Calculated properties

MnP-type PtSi, dilute Ir impurity | r2SCAN (remark: it replaces Pt) | dissolution enthalpy under solute-saturated conditions: -0.05 eV | volume change: -2.3 Å³ per solute atom
SnGe<sub>3</sub> (space group P-4m2), dilute Ga impurity | r2SCAN (remark: it replaces Ge) | dissolution enthalpy under solute-saturated conditions: -0.15 eV | volume change: -0.9 Å³ per solute atom
Pd3B (space group Pnma), dilute Si solute | r2SCAN (remark: it replaces B) | dissolution enthalpy under solute-saturated conditions: 0.42 eV | volume change: 7.2 Å³ per solute atom
Mg<sub>2</sub>CoRh<sub>5</sub>B<sub>2</sub> (space group P4/mbm), dilute Mn impurity | r2SCAN (remark: it replaces Co) | dissolution enthalpy under solute-saturated conditions: -0.16 eV | volume change: 2.5 Å³ per solute atom | solute magnetic moment: 3.9 μ_B
cubic Ti<sub>3</sub>Sb, dilute Cu impurity | r2SCAN (remark: it replaces Sb) | dissolution enthalpy under solute-saturated conditions: 0.65 eV | volume change: -5.3 Å³ per solute atom | solute magnetic moment: 0.1 μ_B
tetragonal YSi<sub>2</sub>, dilute Ge impurity | r2SCAN (remark: it replaces Si) | dissolution enthalpy under solute-saturated conditions: 0.21 eV | volume change: 3.7 Å³ per solute atom | E<sub>bind</sub> of the solute with its most strongly bound neighboring vacancy: 0.34 eV
Ca<sub>3</sub>Ag<sub>8</sub> (space group Im-3m), dilute Si impurity | r2SCAN (remark: it replaces Ag) | dissolution enthalpy under solute-saturated conditions: 0.46 eV | volume change: -7.5 Å³ per solute atom
Pt<sub>5</sub>InP (space group P4/mmm), dilute Mn impurity | r2SCAN (remark: it replaces In) | dissolution enthalpy under solute-saturated conditions: -0.06 eV | volume change: -4.2 Å³ per solute atom | solute magnetic moment: 4.3 μ_B
FeCo3 (space group Fm-3m), dilute Ge solute | r2SCAN (remark: it replaces Co) | dissolution enthalpy under solute-saturated conditions: 0.03 eV | volume change: 2.1 Å³ per solute atom
Nb<sub>4</sub>N<sub>5</sub> (space group I4/m), dilute P impurity | r2SCAN (remark: it replaces Nb) | dissolution enthalpy under solute-saturated conditions: 3.03 eV | volume change: 0.0 Å³ per solute atom
rutile RuO<sub>2</sub>, dilute Ru-site Hf (HfRu) | r2SCAN | dissolution enthalpy under solute-saturated conditions: 1.04 eV | volume change: 6.8 Å³ per solute atom
Ti<sub>4</sub>CN<sub>3</sub> (space group Pm-3m), dilute Ir impurity | r2SCAN (remark: it replaces Ti) | dissolution enthalpy under solute-saturated conditions: 4.14 eV | volume change: 1.5 Å³ per solute atom
Cr<sub>2</sub>AlC MAX phase (space group P6<sub>3</sub>/mmc), dilute Ge impurity | r2SCAN (remark: it replaces Al) | dissolution enthalpy under solute-saturated conditions: 0.08 eV | volume change: -0.6 Å³ per solute atom
B27 TiSi, dilute P impurity | r2SCAN (remark: it replaces Si) | dissolution enthalpy under solute-saturated conditions: 0.51 eV | volume change: -2.4 Å³ per solute atom
Y<sub>3</sub>Rh<sub>2</sub>Si<sub>3</sub> (space group Cmcm), dilute Fe impurity | r2SCAN (remark: it replaces Rh) | dissolution enthalpy under solute-saturated conditions: 0.18 eV | volume change: -0.8 Å³ per solute atom | solute magnetic moment: 2.5 μ_B
YMgAg (space group P-62m), dilute P solute | r2SCAN (remark: it replaces Ag) | dissolution enthalpy under solute-saturated conditions: 0.53 eV | volume change: -12.0 Å³ per solute atom